Simulation summary

- amorphous SiO2 with 4.1 OH/nm², reaction O-[C4H12NSi]* + HfCpCl3 → O-Hf(C5H5)Cl2* + [C4H12NSi]Cl (HfCpCl3 = trichloro(cyclopentadienyl)hafnium) at a full inhibitor layer of bis(dimethylamino)dimethylsilane (bound by SiMe2(NMe2)2 + H* → SiC4H12N* + C2H7N; 2.1 per nm²), less one molecule per cell,, 1.45 nm² cell, gas at 10 Pa: transition-state theory on HSE06-D3(BJ)//r2SCAN+rVV10 (remark: not checked against measurements; one patch of a glass that a learned potential made; the reference layer relaxed to a lower form; the slab has a lower form; with estimated vibrations) log10 of the forward rate constant from the adsorbed state (s⁻¹) at 250 °C -5.4
- single Ir adatom at an A-type step on Ir(111) with Ti in every other edge site: PBEsol (remark: the same calculation in r2SCAN+rVV10 missed its lab check on barriers; the added element's arrangement is assumed) terrace hopping barrier, upper terrace 0.518 eV, edge-diffusion activation barrier at the lower step edge (hop mechanism) 1.433 eV, step-edge crossing barrier for a downward hop, referenced to the adatom at the upper edge 0.896 eV, additional step-edge barrier for hopping down, taken as descent saddle energy minus terrace saddle energy -0.382 eV, energy barrier for an adatom at the upper step edge to descend by exchange with a step-edge atom 0.109 eV, Ehrlich–Schwoebel barrier for exchange (step-descent saddle energy minus terrace saddle energy) -1.169 eV
- CoO(tmeda) adsorbed on Co(0001), tmeda: tetramethylethylenediamine: r2SCAN+rVV10//rev-vdW-DF2 (remark: the same calculation in rev-vdW-DF2 missed its lab check) formation energy w.r.t. Co(s) + CH4(g) + NH3(g) + H2O(g) + H2(g) 4.22 eV
- monoclinic (P21/c) ZrO2 with N on 1.56% of the anion sites and F on 1.56% of the anion sites, stress-free, Zr32O62NF cell: HSE06 mean static relative permittivity at constant strain 19.1, smallest principal component of the clamped static dielectric tensor 16.3, intermediate principal static κ at fixed strain 19.9, highest principal static k value at fixed strain 21.2
- cubic GaP (gallium phosphide) (F-43m, cubic), shear displacement of 1/6[11-2] across the (111) slip plane, in the glide set, with 2×10²⁰ free electrons per cm³: LDA on r2SCAN geometries (remark: not checked against measurements) γ_us (normal relaxation only) 1471 mJ/m², GSFE at full slip (normal relaxation only) 38.9 mJ/m²
- two-atom system of uncharged Mg and P in free space, lowest electronic state found, spin-unrestricted: scalar-relativistic LDA (remark: unlike r2SCAN's) net unpaired electron count at an internuclear distance of 0.4 Å 3
- H/Si(001)-(2×1) with one subsurface Sn atom under the active site, reaction H* + H* → H2(g) (recombinative desorption) at the two atoms of one dimer (Si-H and Si-H), 2.36 nm² cell: rev-vdW-DF2//r2SCAN+rVV10 (remark: r2SCAN+rVV10 missed its lab check on barriers) activation barrier 2.44 eV, E_b,rev referenced to the adsorbed products 0.62 eV
- bare Mo(110), reaction [C4H7O]* + Ru(tmm)(CO)3 → [C4H7O]Ru(tmm)(CO)2* + CO (Ru(tmm)(CO)3 = tricarbonyl(trimethylenemethane)ruthenium) at a full inhibitor layer of butanal (bound by butanal → C4H7O* + ½ H2; 5.9 per nm²), 1.54 nm² cell, gas at 10 Pa: transition-state theory on optB88-vdW//r2SCAN+rVV10 (remark: not checked against measurements; a structure isn't fully relaxed; from a constrained structure, not a true saddle; the final products' energy is unknown; with estimated vibrations) log10 of the site-normalized net reaction rate in s⁻¹ at 150 °C, with competing channels neglected -53.3, log10 of the site-normalized net reaction rate in s⁻¹ at 250 °C, with competing channels neglected -43.7, log10 of the site-normalized net reaction rate in s⁻¹ at 350 °C, with competing channels neglected -37.2
- 4H-silicon carbide (P6_3mc, hexagonal), point defect Mn(Si), on the hexagonal site of Si, net spin 4 μB at charge -1 and 5 μB at charge -2: HISS + one-dimensional multiphonon theory with HSE06 coupling (remark: such values missed their lab check badly, and real capture can be far faster) direct multiphonon electron capture cross-section at 300 K, charge state -1 2.4e-21 cm²
- amorphous In-Ga-Zn oxide (In:Ga:Zn = 3:1:1), O atom (bonded to 3 In and 1 Ga; to 4 In without the defect; 3.76 Å from the defect) at interstitial H (charge -1; as a hydroxyl; nearest metals In at 2.7 Å, In at 2.8 Å, In at 2.9 Å, In at 3.0 Å and Zn at 3.1 Å): HSE06 on r2SCAN geometries (remark: such values missed their lab check; a learned potential made the glass; metals trap two of the electrons, and in HSE06 such forms are almost never as stable as charge +1; includes a lasting rearrangement of the glass) nuclear quadrupole coupling constant C_Q of ¹⁷O 5.04 MHz
- interstitial C at the coincidence interface of B20 CoSi(001) with N-terminated TiN(111), one solute atom per 1.15 nm², matched at 6:15 surface cells, rotated by 0°, TiN strained by 1.5% and -2.4%: r2SCAN (remark: this method missed its lab check; an idealized interface, with no sites tried inside the TiN; may not be fully relaxed; the host has moments that may be an artifact; the interface was relaxed in a higher electronic state) free-surface minus interface segregation energy per solute atom (Rice-Wang, negative = embrittling), with the solute on the CoSi fracture surface 1.20 eV, solute effect on work of separation, ΔW_sep per unit area, solute on the CoSi cleavage surface 0.17 J/m2
- nitrided SiO2 on the 4H-SiC{0001} faces, mean line of the regular O atoms inside the amorphous SiO2 in a stack: PBEsol ΔSCF on HSE06 geometries (remark: one small model of the interface) E_B(O 1s) relative to E_VBM(4H-SiC), calibrated to one measured peak 531.56 eV
- cubic gallium antimonide, point defect Ge(Sb), charge -1, no free-carrier scattering, 1e20 defects/cm³: r2SCAN + T-matrix and Boltzmann transport (remark: this method missed its lab check on dopants that give free carriers) phonon thermal conductivity at 300 K with the defect's mass mismatch but unchanged force constants 32.6 W/m-K
- the Σ43 (335)[1-10] symmetric tilt grain boundary in fluorite NiSi2: r2SCAN (remark: not checked against measurements) work of separation (W_sep) 1.76 J/m2
- gas-phase ion-pair formation e⁻ + GaMe3(C2H4) → GaMe2(C2H4)⁺ + CH3⁻ + e⁻: r2SCAN-D4//ωB97X-D3(BJ) (remark: not checked against measurements) reaction threshold energy from thermochemistry at 0 K 8.57 eV
- MeOH adsorbate on a clean AlN(10-10) surface, coverage 1.08 per nm², reacted: split into CH3O (on Al) and H (on N), 1 O-H bond opened: ωB97M-V//r2SCAN+rVV10 (remark: not checked against measurements; other products may be lower) energy of reactive adsorption from the gas phase, negative for exothermic adsorption -3.12 eV
- the reaction SiF2CH3* → CH3* + SiF2* on Co/Si-terminated CoSi(100): harmonic transition-state theory on optB88-vdW//rev-vdW-DF2 (remark: the same calculation in rev-vdW-DF2 missed its lab check on barriers) log10 of the forward rate constant in s⁻¹ at 200 °C 3.7, log10 of the forward rate constant in s⁻¹ at 300 °C 5.2, log10 of the forward rate constant in s⁻¹ at 400 °C 6.3, 300 °C reverse rate constant per site at unit coverages, log10(k/s⁻¹) 8.5
- amorphous In-Ga oxide (In:Ga = 1:2), O atom (bonded to 2 In and 2 Ga; 2.76 Å from the defect) at interstitial H (charge -1; as H on metal; nearest metals In at 1.8 Å, Ga at 1.9 Å, Ga at 3.2 Å, In at 3.3 Å and Ga at 3.7 Å): r2SCAN (remark: not checked against measurements; a learned potential made the glass; usually not the lowest form at this charge; without the cell's charged background, about 0.2 eV higher per unit of positive charge; with the core hole its sign may differ) initial-state O 1s binding energy relative to the average for oxygen in the defect-free film -0.63 eV, initial-state contribution to the O 1s binding energy shift, referenced to the same atom with no defect present -0.11 eV
- diamond cubic silicon (Fd-3m, cubic), point defect N(Si), charge 0, spin 1/2, about C3v symmetry, nucleus: N with 3 Si at 1.84 Å, part of the defect, 3.14 Å from the atom with the most spin: HSE06 smallest-magnitude principal value of the ¹⁴N hyperfine tensor 32.3 MHz, intermediate-magnitude principal value of the ¹⁴N hyperfine tensor 32.3 MHz, ¹⁴N HFC tensor principal value of greatest magnitude 38.8 MHz, part of the ¹⁴N hyperfine constant a_iso due to core-electron spin polarization -1.53 MHz
- gaseous GeMe3(OiPr), name: isopropoxytrimethylgermane: binary-encounter-Bethe (BEB) theory on Hartree-Fock orbitals with an ωB97M-V threshold (remark: not checked against measurements) ionization rate constant K_iz for Maxwellian electrons at T_e = 2 eV 3.6e-16 m³/s, ionization rate constant K_iz for Maxwellian electrons at T_e = 3 eV 3.2e-15 m³/s, ionization rate constant K_iz for Maxwellian electrons at T_e = 5 eV 2.3e-14 m³/s, ionization rate constant K_iz for Maxwellian electrons at T_e = 10 eV 1.3e-13 m³/s
- surface-bound HN(CH3)2 on aluminum-terminated Al3Ti(110): rev-vdW-DF2 (remark: this method missed its lab check) adsorption energy ΔE_ads (exothermic negative) -1.14 eV, energy of formation from CH4(g), NH3(g) and H2(g) 0.75 eV
- gaseous VCl3(NEt2): PBE0-D3(BJ) electric dipole moment 4.78 D, E_HOMO -7.31 eV, calculated E_gap (HOMO-LUMO) 3.81 eV, zero-point correction 376.9 kJ mol⁻¹, standard entropy S° at 298 K 492 J/(mol K), harmonic frequency of the strongest IR band 475 cm⁻¹
- magnesium-doped wurtzite ZnO (33.3% of cation sites), stress-free, one quasi-random Zn32Mg16O48 cell: HSE06 on r2SCAN+rVV10 geometries (remark: this method missed its lab check) calculated band gap E_g (counting any defect levels) 3.34 eV
- monoclinic hafnium oxide, point defect Ir(i), charge +1: r2SCAN q_Bader(O) for one atom 3.4 Å from the defect center -1.36 e, average Bader charge of 2 O atoms 4.2 Å from the defect center -1.34 e
- gaseous B(O)Me, name: methyloxoboron: ωB97X-D3(BJ) B-O internuclear distance 1.206 Å, B-C internuclear distance 1.538 Å, θ(C–B–O) 180 deg
- Ru adatom on a CsCl-type RuSi(110) surface terminated by both Ru and Si atoms, ideal cut: r2SCAN (remark: this method missed its lab check on pure metals' adatoms; its lowest form is Ru on Si's site plus Si adatom; uses lower magnetic states in which it wasn't relaxed) E_m∥, migration barrier in the [001] direction 0.91 eV, diffusion activation energy parallel to [001], including the defect formation energy, for the stoichiometric crystal at 300 °C 4.03 eV, ΔE_mig (∥ [001], relative to lowest metastable state on path) 0.85 eV, migration barrier across [001] 1.31 eV, Q_⊥ (E_f + E_m) for diffusion perpendicular to [001], stoichiometric crystal at 300 °C 4.44 eV, diffusion barrier across [001] measured from the lowest-energy metastable state on the pathway 1.26 eV
- gaseous TiF(OH), name: fluoro(hydroxo)titanium: binary-encounter-Bethe (BEB) theory on Hartree-Fock orbitals with an ωB97M-V threshold (remark: not checked against measurements; Hartree-Fock's electronic state may differ from DFT's) ionization rate constant K_iz for Maxwellian electrons at T_e = 2 eV 2.9e-16 m³/s, ionization rate constant K_iz for Maxwellian electrons at T_e = 3 eV 1.6e-15 m³/s, ionization rate constant K_iz for Maxwellian electrons at T_e = 5 eV 8.2e-15 m³/s, ionization rate constant K_iz for Maxwellian electrons at T_e = 10 eV 3.9e-14 m³/s
- zb-AlN:In with In on 4.17% of cation sites, stress-free, one quasi-random Al46In2N48 cell: PBEsol (remark: not checked against measurements) ΔE vs. wurtzite (B4) 40.0 meV per formula unit
- amorphous phase of In-Ga-Zn-O with 2:1:1 cation stoichiometry, O atom (bonded to 1 In, 1 Ga and 1 Zn; 2.92 Å from the defect) at interstitial H (charge +1; as a hydroxyl; nearest metals In at 2.6 Å, Ga at 2.6 Å, In at 2.6 Å, Ga at 2.6 Å and In at 2.9 Å): HSE06 on r2SCAN geometries (remark: such values missed their lab check; a learned potential made the glass; includes a lasting rearrangement of the glass) nuclear quadrupole coupling constant C_Q of ¹⁷O 6.37 MHz
- gaseous SiF2(SMe), name: difluoro(methanethiolato)silicon: ωB97X-D3(BJ) silicon–fluorine distance (centre to ligand) 1.603 Å, Si-S internuclear distance 2.113 Å, bond angle ∠(F–Si–F) 107 deg, smallest F–Si–S bond angle 107 deg, maximum F-Si-S angle 111 deg
- gaseous TaCl4(StBu), name: (tert-butanethiolato)tetrachlorotantalum: ωB97X-D3(BJ) net atomic charge of tantalum in the Hirshfeld scheme 0.55 e, minimum Hirshfeld charge on a single Cl atom -0.15 e, most positive Hirshfeld charge on a single Cl atom -0.14 e, Hirshfeld charge on the tert-butanethiolato ligand 0.00 e
- gas-phase dissociative electron attachment e⁻ + NMe2Pr → CH3NCH2CH2CH3 + CH3⁻, parent molecule: N,N-dimethylpropylamine: PBE0-D3(BJ)//ωB97X-D3(BJ) (remark: not checked against measurements) reaction threshold energy from thermochemistry at 0 K 3.19 eV